Simulation summary

Formula; Space group; experiment; Theory; Result
BiMnS2Cl; Pnma; -; r2SCAN; formation energy -0.94 eV per atom
Na2MnOF4; Immm; -; r²SCAN+U; formation energy -2.60 eV per atom
CuMg3NiSb3; P3m1, trigonal; -; r2SCAN; formation energy -0.38 eV per atom
Fe2MnS5Tl2; Imm2, orthorhombic; -; r2SCAN; "largest site-resolved magnetic moment 3.92 Bohr magnetons; net magnetization 0.00 T; ferromagnetic stabilization energy relative to the lowest competing magnetic order -372 meV per magnetic atom"
CCs4N2Pt; C2/m, monoclinic; -; HSE06; theoretical smallest direct band-gap energy Eg,dir 2.52 eV
Pt3S3SeTl2; Cm, monoclinic; -; HSE06; theoretical smallest direct band-gap energy Eg,dir 1.52 eV
trigonal BaSi2; P-3m1; BaSi2 (Pnma): formation enthalpy -36.6 kcal/mol, or -0.529 eV/atom (298 K); r2SCAN; formation energy -0.42 eV per atom
Cs3STeTl; P-1, triclinic; -; PBE; theoretical band gap 1.64 eV